Computed values

Task: estimate the r2SCAN result for a (01-15) slab of BaLaNb₂O₃N₃ (R3).
Answer: surface energy 1.2 J/m2